FePd2Pt5 (I4/mmm), at 1.5 GPa by DFT (PBEsol) → density of states within about 0.2 eV of the Fermi level 1.111 states/eV per atom, spin polarisation near the Fermi level -9.71 %, largest spin moment on one atom 3.194 μB
MnCo2 (Fd-3m) by r2SCAN meta-GGA → density of states within about 0.2 eV of the Fermi level 0.836 states/eV per atom, spin polarisation near the Fermi level -66.17 %, shear modulus (Hill average) 37.50 GPa, Young's modulus (Hill average) 104.6 GPa, elastic constant C11 185.8 GPa, elastic constant C12 155.2 GPa
CrV3P4 (Pm), (001) plane strained biaxially by -2% by HSEsol (remark: doubtful: the average over energy may be far from the value at the Fermi level itself, and can even change the other way) → density of states within about 0.2 eV of the Fermi level 0.352 states/eV per atom
tetragonal rutile VO2, uniaxially strained by -2.4% along [110] by vdW-DF-cx → density of states within about 0.2 eV of the Fermi level 0.515 states/eV per atom, spin polarisation near the Fermi level 96.33 %, largest spin moment on one atom 1.030 μB